First-principles data

crystal, space group, system, functional, independent-particle refractive index with SOC in the long-wavelength limit, "static birefringence Δn (IPA, with SOC)"
RbH2IBr2, Cm, "gap: HSE06, wavelength: 589, thickness: 500", "PBE with spin-orbit coupling, by independent particles and with the shift to HSE06's gap, at long wavelengths", 1.78, 0.264
PbTeI6, R3, "gap: HSE06, wavelength: 589, thickness: 500", "PBE with spin-orbit coupling, by independent particles and with the shift to HSE06's gap, at long wavelengths", 3.06, 0.007